1. TiNbRu4Al2 [P4/mmm, tetragonal]: DFT (LDA) unit-cell edge length a 4.269 angstrom, c-axis lattice parameter 6.039 angstrom